Q: What does r2SCAN+D3(BJ) give for an ultrathin sheet of Sn3S4Se2 (space group R3, no. 146) (1L)?
A: The electron effective mass is 0.35 electron masses.